beta-Si3N4 (P63/m), interstitial Ti by DFT-HSE06 (remark: a lower state may be missing; less sure for a partly filled d or f shell; the host's gap may be too narrow; this method missed its lab check) => transition level above valence band (+2/+1) 2.79 eV, transition level below conduction band (+2/+1) 2.98 eV, transition level above valence band (+1/0) 5.02 eV, transition level below conduction band (+1/0) 0.74 eV, transition level above valence band (0/-1) 5.42 eV, transition level below conduction band (0/-1) 0.34 eV
clean Ru(0001), reaction Al(iBu)3 → C12H26Al* + H* (by C-H scission; Al(iBu)3 = triisobutylaluminium), 1.57 nm² cell, gas at 10 Pa by transition-state theory on optB88-vdW//r²SCAN+rVV10 (remark: r2SCAN+rVV10 missed its lab check on sticking probabilities; a lower path may exist; with estimated vibrations) => log10 of the net rate per site in s⁻¹, ignoring competing reactions (150 °C) 4.3, log10 of the net rate per site in s⁻¹, ignoring competing reactions (250 °C) 4.2, log10 of the net rate per site in s⁻¹, ignoring competing reactions (350 °C) 4.2, log10 of the net rate per site in s⁻¹, ignoring competing reactions (450 °C) 4.1
the Σ33 (118)[1-10] symmetric tilt grain boundary in bcc W by PBEsol + Landauer transport (remark: the same calculation in r2SCAN missed its lab check) => specific resistance 0.942 fΩ m², mean electron reflection probability 47.5 %, Landauer conductance per area 0.5041 ×10¹⁵ S/m²
N-for-O substitution in amorphous In-Zn oxide with 1 In to every 1 Zn, Fermi level at the conduction band minimum, against ½N2 and ½O2 by DD-PBE0 (remark: a learned potential made the glass; not checked against measurements, and a related check on crystals missed; a single hole may be bound too weakly) => standard deviation over sites of the formation energy (charge 0) 0.26 eV
amorphous InGaZnO4, O atom (of a hydroxyl; neighbours Ga at 1.89 Å (which has 4 O), Ga at 1.89 Å (4 O); H at 1.005 Å; 1.0 Å from the defect) at interstitial H (charge +1; as a hydroxyl; nearest metals Ga at 2.4 Å, Zn at 2.6 Å, Ga at 2.6 Å, Ga at 3.1 Å and Zn at 3.1 Å) by r²SCAN with a full core hole (remark: such values missed their lab check; a learned potential made the glass) => shift of the onset of the O K-edge absorption (relative to the same atom without the defect) 1.85 eV, shift of the centroid of the O K-edge absorption (relative to the same atom without the defect) 1.25 eV
organosilicate glass (SiCOH) with 25% of its bridges as Si-CH2-Si (Si32C16O48H32 model), reaction Si-C + HF → Si-F + H-C of one molecule with one Si-C bond, at one 1.86 Å bond picked as typical, with the attacked Si bonded to 2 O and 2 C, and the leaving C to 2 H and 2 Si at angles of 108°, 110° and 118° to the bond by r²SCAN+rVV10 (remark: this method missed its lab check on reaction energies; the glass is a bond-switching model) => free energy of reaction (each gas at 1 bar, 25 °C) -0.38 eV, free energy of reaction (each gas at 1 bar, 400 °C) 0.18 eV, free energy of reaction (each gas at 1 bar, 900 °C) 0.90 eV
amorphous SiO2 film surface with an areal OH density of 4.1/nm², reaction O-H* + Ru(tmm)(CO)3 → O-Ru(CO)3(tmm·H)* (Ru(tmm)(CO)3 = tricarbonyl(trimethylenemethane)ruthenium) at a full inhibitor layer of CF3COOH (bound by CF3COOH + OH* → C2O2F3* + H2O; 3.4 per nm²), 1.45 nm² cell by r²SCAN+rVV10 (remark: not checked against measurements; a higher saddle may lie on the way; from a constrained structure, not a true saddle; one patch of a glass that a learned potential made; the slab has a lower form) => transition-state energy (relative to the separated reactants) 1.21 eV, activation barrier (from the adsorbed state) 1.85 eV, shift of the transition-state energy by the inhibitor (inhibited less uninhibited surface, each at its best site) 1.04 eV
beta-gallium sesquioxide, oxygen monovacancy complexed with sulfur on the oxygen site (V_O–S_O), charge +2, on the O site with 4 Ga at 1.87 to 2.07 Å and the O site with 3 Ga at 1.84 to 1.94 Å by DFT-r2SCAN => Bader charge of Ga (mean over 2 atoms 2.9 Å from the defect's centre) 1.90 e, Bader charge of O (one atom 3.1 Å from the defect's centre) -1.29 e, Bader charge of Ga (one atom 3.4 Å from the defect's centre, the lower in value of 2 sorts there) 1.78 e, Bader charge of Ga (one atom 3.4 Å from the defect's centre, the higher in value of 2 sorts there) 1.95 e, Bader charge of O (mean over 3 atoms 3.5 Å from the defect's centre) -1.28 e, Bader charge of O (one atom 4.1 Å from the defect's centre) -1.28 e